Calculated properties

With HSE06 ΔSCF on r2SCAN+rVV10 geometries, we obtain for an N atom (in C6H18MoN3; bonded to 2 C and Mo; accepting an H bond from O; one of 3 alike) of the adsorbed product of the step O-H* + Mo(NMe2)4 → O-Mo(NMe2)3* + HNMe2 on α-cristobalite SiO2(101) with 4.9 single silanols per nm² (coverage 0.61 per nm²) (remark: its lab check passed, but had no case like this; the product may have lower forms) a core-level N 1s binding energy (from the vacuum level of the adsorbate-free surface, calibrated to one measured line) of 403.87 eV.

Calculations on the reaction N-H* + SiHMe3 → N-SiMe3* + H2 (first ligand exchange) on β-phase Si3N4(0001) at coverages of 6.0 NH2 nm⁻² and 6.0 NH nm⁻² (simulation box cross-sectional area: 1.50 nm2) with r2SCAN+rVV10 yield a highest occupied level of the slab (after the step, with any gaseous product gone, relative to vacuum) of -4.43 eV, a lowest unoccupied level of the slab (after the step, with any gaseous product gone, relative to vacuum) of -0.64 eV and a change in the cell's outward dipole (after the step, with any gaseous product gone, from the surface before the step) of -0.15 e Å.

Calculations on a freestanding HfO2 membrane with (100) faces and 8 cation layers, derived from the tetragonal P42/nmc polymorph (planes indexed using lattice constants 3.6, 3.6, 5.2 Å, surface oxygen replaced by NH, 1 on each face of the 37 Å² cell) with r2SCAN+rVV10 (remark: the same calculation in HSE06 missed its lab check; it may have no barrier to the lower form; sensitive to the arrangement of H; only metastable; the k-mesh can miss a band edge) yield an ionisation energy (from the bulk band edge, mean of both faces) of 6.53 eV.

With DD-RSH-CAM, we obtain for a Zr-for-Mg substitution in normal spinel magnesium aluminium oxide an emission width at 300 K (hole capture at charge +1) of 0.87 eV.

Calculations on vacant N site near the boundary between Al2O3 and Al0.25Ga0.75N(0001) (1.5 Å into the Al0.25Ga0.75N from its (0001) gallium-face interface with Al2O3 (interface 1)) with HSE06 hybrid DFT (remark: one site in one model; a metastable level; the defect moves or rebonds away from this site; includes a wider rearrangement of the stack; an unsure charge correction; this method missed its lab check) yield a transition level above valence band of Al0.25Ga0.75N (+2/+1) of 1.66 eV.

Calculations on one Br atom on free-standing graphene with a six-atom hole (one ring) whose 6 rim atoms each carry one H with r2SCAN+rVV10 (remark: the atom probably desorbs more easily than it passes) yield a zero-point correction to the barrier to pass through the sheet from where it lands of 0.01 eV.

With r2SCAN+rVV10, we obtain for a loss peak (mostly the C-H stretch of CH3 bonded to N; the highest in wavenumber of 3 such) in the infrared difference spectrum (after less before, reacting groups only, field normal to the surface, 20 cm-1 line width) of the step NMe2* → NMe* + CH3* (earlier: NMe2 is adsorbed alone) on adsorbate-free Ru(0001) (computational cell 1.0 nm² in area) (remark: such values missed their lab check in r2SCAN+rVV10; the product may have lower forms) a harmonic wavenumber of 2983 cm-1.

With PBEsol on r2SCAN geometries, we obtain for a Mn-for-Sc substitution in cubic ScAl intermetallic (#221) (element-rich limits at μi = μi(pure element) or where a vacancy formation energy reaches zero, other compounds neglected) (remark: not checked against measurements) a solution energy (Sc-rich, Mn from bulk Mn) of 1.24 eV and a solution energy (Al-rich, Mn from bulk Mn) of 0.31 eV.

With TASK on r2SCAN+rVV10 geometries, we obtain for a shorted capacitor of polar (Pca21) HfO2 (111) between Ru(0001) electrodes (6 cation planes thick, hcp Ru strained to fit the film, abrupt single-domain model, polarization counted from cubic fluorite, with 1 O removed for each outermost cation at its top interface, polarized away from the top interface) (remark: not checked against measurements) a shift of the top interface's electron barrier from the stoichiometric interface's of -0.31 eV.

Calculations on an interstitial F atom in orthorhombic zirconium disilicide (#63) (energetically preferred site, F with 1 Si and 1 Zr neighbors, referenced to F2 gas) with RPBE on rescaled r2SCAN geometries (remark: not checked against measurements) yield a solution energy (without zero-point energy) of -0.30 eV and a solution energy (with zero-point energy from r2SCAN) of -0.26 eV.

Calculations on P on C's site next to vanadium (V, which isn't a vacancy) on Si's site in 4H-SiC (P63mc) (4H polytype, charge +1, spin 1/2, on the quasi-cubic site of C and the quasi-cubic site of Si, about Cs symmetry, nucleus: Si with 4 C at 1.86 to 1.89 Å, 3.22 Å from the atom with the most spin, mean of 2 alike) with HSE06 hybrid DFT yield a net spin on the atom (in its Voronoi cell) of 0.004 electrons, a net s spin on the atom (in its PAW sphere) of 0.001 electrons and a net p spin on the atom (in its PAW sphere) of 0.002 electrons.

Calculations on an O atom (bonded to 2 Ga and 1 Zn; 3.30 Å from the defect) at an O vacancy (charge +2; the missing O was bonded to 1 In, 1 Ga and 1 Zn; nearest metals Zn at 2.4 Å, Ga at 2.8 Å, In at 2.9 Å, Ga at 3.1 Å and Ga at 3.2 Å) in amorphous In-Ga-Zn-O (In:Ga:Zn = 1:2:1) with r2SCAN meta-GGA (remark: such values missed their lab check; a learned potential made the glass) yield a quadrupole coupling C_Q of ¹⁷O of 4.35 MHz and a field-gradient asymmetry η of 0.16.

With r2SCAN+rVV10, we obtain for OH adsorbed on AlN(10-10), with one OH on each top Al and one H on each top N (non-dissociative adsorption, θ = 1.08 nm⁻²) (remark: the surface is metastable, as it has a lower form; at best metastable, as a reacted form is lower in r2SCAN+rVV10; a bond of the surface opens) a shortest bond from adsorbate O to surface Al of 1.80 Å, a shortest hydrogen bond (O-H···O, from the surface's H to the acceptor) of 1.96 Å and a largest change in O-H bond length on adsorption of -0.015 Å.

Calculations on an ordered monolayer of the carboxylic acid C13H23F3O2 (R-COOH → RCOO* + ½ H2, R = 12,12,12-trifluorododecyl) on bare W(110) substrate with r2SCAN+rVV10 on rev-vdW-DF2 geometries (remark: this kind of calculation missed its lab check; at one density or more, a carboxylate has bent over, and binds through its carbon too) yield a packing density with the lowest energy per molecule (out of 3.54, 4.04 and 4.72) of 3.54 molecules/nm².

Calculations on the reaction Ga(C2H5)3(g) → Ga(C2H5)2* + C2H5* (dissociative adsorption) at two atoms of one trimer (bare As and bare As) on (2×2) reconstruction of clean InAs(111)B (slab model with a 1.92 nm² lateral cell) with r2SCAN+rVV10 (remark: not checked against measurements) yield an adsorption energy before reaction (negative if bound) of -0.89 eV and a reaction energy (from the separated reactants to the product, at the best site found) of -1.40 eV.

With r2SCAN molecular dynamics, we obtain for the recoil ejection of MoCl from the surface of monolayer MoS2 containing Cl_S substitutional defects at 8.6 nm⁻² (12.84 eV recoil along the outward surface normal applied to MoCl as a unit, bridging ligands included, 3 Mo-S, 2 Mo-Cl and 2 Cl-Mo surface bonds, Mo 1.97 Å beneath the topmost atom, 1.40 nm² supercell, T = 0 K, single MD trajectory) an angle of its flight from the normal (as the MoCl2 comes clear) of 1 degrees, a kinetic energy of its lateral motion (as the MoCl2 comes clear) of 0.00 eV, a kinetic energy of its rotation and vibration (as the MoCl2 comes clear) of 0.90 eV, a kinetic energy of the slab (as the MoCl2 comes clear) of 1.71 eV and a largest displacement in the slab (as the MoCl2 comes clear) of 0.93 Å.

Calculations on the reactant complex of the gas-phase addition Nb((CH3)3CN)(N(CH3)2)3 + SiH2Cl2 → Nb(SiH2ClNC(CH3)3)(N(CH3)2)3Cl (singlet) with ωB97M-V//ωB97X-D3(BJ) (remark: not checked against measurements) yield an enthalpy at 298 K relative to the separated reactants of -48.3 kJ/mol.

Calculations on Ni on Ti's site in rutile TiO2 (P42/mnm) (net spin 1 μB at charge +1 and 0 μB at charge 0) with HSE06 hybrid DFT (remark: one charge is never the lowest (negative U); the spin is unsure; the same atoms are lower as another defect; depends on the cell's size; such barriers missed their lab check, and real ones can be far lower) yield a classical capture barrier from the configuration-coordinate curves (electron capture at charge +1) of 1.68 eV.

With B3LYP-D4/C-PCM, we obtain for the third transition state in the aqueous cleavage of the Ge-Ge bond of Ge(OH)3-GeH3 (a cluster model of germanium) by HF with H3O⁺ (3 further explicit waters, etchant at 1 mol/L, its parts already together, associative path; at this point: H transfer) a Ge-Ge distance (bond to the leaving group) of 4.173 Å and a magnitude of the imaginary frequency of 667 cm-1.

With ωB97M-V/SMD//B3LYP-D4, we obtain for the aqueous-phase attack of the OH⁻ ion that cleaves the Si–N bond of SiF3-NHSiH3 (a cluster representing silicon nitride) (1 M etchant, 4 more waters treated explicitly, associative channel) (remark: this method missed its lab check) an electronic energy of the reactant complex relative to the separated reactants of -60.3 kJ/mol, an electronic energy of the first intermediate relative to the separated reactants (adduct) of -154.1 kJ/mol, an electronic energy of the second transition state relative to the separated reactants (H transfer) of -80.7 kJ/mol, an electronic energy of the second intermediate relative to the separated reactants (adduct) of -88.5 kJ/mol, an electronic energy of the third transition state relative to the separated reactants (H transfer) of -85.4 kJ/mol and an electronic energy of the third intermediate relative to the separated reactants (adduct) of -114.4 kJ/mol.

Calculations on a single Ni adatom on Si(100)-(2×1), with one OH and one H on each dimer, and every OH on the same side of the row with r2SCAN+rVV10 (remark: the saddle lies beneath the surface) yield a distance to the nearest Si atom (at the easiest hop's saddle) of 2.13 Å, a height above the clean surface's outermost atom (at the easiest hop's saddle) of -2.78 Å, a Bader charge (at the easiest hop's saddle) of -0.81 e and a magnitude of its Hirshfeld spin moment (at the easiest hop's saddle) of 0.00 μB.

Calculations on an O atom (of a hydroxyl; neighbours Zn at 2.02 Å (which has 4 O), In at 2.19 Å (6 O), In at 2.35 Å (6 O); H at 0.990 Å; 0.99 Å from the defect) at interstitial H (charge +1; as a hydroxyl; nearest metals Zn at 2.3 Å, In at 2.6 Å, In at 2.6 Å, In at 2.6 Å and In at 3.0 Å) in amorphous In-Ga-Zn-O (In:Ga:Zn = 3:1:1) with LAK on r2SCAN geometries (remark: such values missed their lab check; a learned potential made the glass; the structure isn't a minimum in HSE06; includes a lasting rearrangement of the glass; the sign means little, as η is near 1) yield a quadrupole coupling C_Q of ¹⁷O of -4.92 MHz and a field-gradient asymmetry η of 0.93.

With r2SCAN+rVV10, we obtain for Re adatom on free-standing single-layer 1T-PtSe2 with a V_Pt monovacancy (TS for passing through the sheet) (remark: the top is a crossing of two electronic states) a deformation energy of the sheet of 3.72 eV.

Calculations on free-standing graphene with a four-atom hole (one C and its three neighbours) (periodic model of the sheet, 68 atoms per cell) with r2SCAN+rVV10 (remark: the spin state depends on the k-mesh) yield a net spin moment of 1 μB.

Calculations on a single Ti adatom at an A step (with a square microfacet) of Ag(111) with transition-state theory on r2SCAN+rVV10 (remark: this method missed its lab check on barriers; the adatom is metastable, as it's lower once it enters or rearranges the surface) yield a rate per path of descending the step by a hop (25 °C) of 65 s⁻¹, a rate per path of descending the step by a hop (100 °C) of 8300 s⁻¹, a rate per path of descending the step by a hop (250 °C) of 2.1e+06 s⁻¹ and a rate per path of descending the step by a hop (400 °C) of 4.5e+07 s⁻¹.

Calculations on a surface Ir atom (bonded to 9 Ir, and to N of the adsorbate; 0.1 Å above the adsorbate-free surface's top heavy atom) beside the adsorbed product of the step NMe2* → MeN=CH2* + H* (earlier: NMe2 is adsorbed alone) on bare Ir(111) (coverage 0.98 per nm²) with PBEsol ΔSCF on r2SCAN+rVV10 geometries (remark: its lab check passed, but had no case like this; the product may have lower forms) yield a core-level Ir 4f7/2 binding energy (from the Fermi level, calibrated to one measured line) of 60.70 eV and a core-level Ir 4f7/2 binding-energy shift (relative to the substrate's own line) of -0.10 eV.

With r2SCAN+rVV10, we obtain for a 3-atom antimony cluster supported on monolayer PtSe2 in the 1T phase (most stable cluster geometry obtained, surface reaction not included) (remark: this method missed its lab check; the intact adatom is only metastable) a binding energy per atom against isolated adatoms (positive if bound) of 1.41 eV and an energy to detach one atom as an isolated adatom of 2.11 eV.

With r2SCAN+rVV10, we obtain for a short-circuited W(110)/wurtzite Al0.75Y0.25N(0001)/W(110) capacitor (8 cation planes thick, ordered alloy with zigzag chains of the rarer cation, bcc W strained to fit the film, single domain, at the interface that the polarization points away from) (remark: not checked against measurements; the electrode is strained by up to 5.4%; an interface reacted) an areal density of contacts from the film's Y to the electrode's W of 13.4 per nm², a shortest length of contacts from the film's Y to the electrode's W of 2.94 Å and a mean length of contacts from the film's Y to the electrode's W of 3.50 Å.

Calculations on the dissociation of Rh(acac)2* into Rh(acac)* and acac* on the Rh(100) surface (acac: acetylacetonate) with rev-vdW-DF2 (remark: this method missed its lab check; DFT didn't follow the whole path) yield an activation barrier from the adsorbed reactant of 0.69 eV.

With r2SCAN+rVV10, we obtain for an orthorhombic (Pca2_1) Hf0.5Zr0.5O2(111) ferroelectric capacitor with Ru(0001) electrodes at zero bias (6 cation planes thick, ordered alloy, hcp Ru strained to fit the film, abrupt single-domain model, polarization counted from cubic fluorite, with Ta in place of the metal of the electrode's first plane at its top interface, polarized away from the top interface, planes counted from the interface that the polarization points away from) (remark: not checked against measurements; an electrode reconstructed) a mean cation Bader charge in cation plane 1 of 2.52 e, a mean cation Bader charge in cation plane 2 of 2.67 e, a mean cation Bader charge in cation plane 3 of 2.67 e, a mean cation Bader charge in cation plane 4 of 2.67 e, a mean cation Bader charge in cation plane 5 of 2.67 e and a mean cation Bader charge in cation plane 6 of 2.51 e.

Calculations on one O atom on free-standing graphene with a trivacancy (atom at the site where it lands) with r2SCAN+rVV10 (remark: bonds of the sheet break open; an electronic state is unsure) yield a distance from the sheet's mid-plane of 0.00 Å, a Bader charge of O of -1.14 e, a magnetic moment in the PAW sphere of O of 0.02 μB, a shortest distance from the guest O to the sheet's C of 1.37 Å and a largest displacement of an atom of the sheet of 0.33 Å.

Calculations on a surface Ge atom (bonded to 3 Ge, and to Cl of the adsorbate; 1.7 Å below the adsorbate-free surface's top heavy atom) beside reacted BCl3 (split into BCl2HO (with OH from the slab, with no bond to the surface) and Cl (on Ge)) on OH- and H-passivated Ge(100)-2×1 (one of each per dimer, OH lining one side of the row and H the other) (adsorbed at an areal density of 0.78/nm²) with r2SCAN on r2SCAN+rVV10 geometries (remark: other products may be lower) yield a Bader charge of Ge (ground state) of 0.45 e and a Bader charge of Ge (with the core hole, counting its charge) of 0.19 e.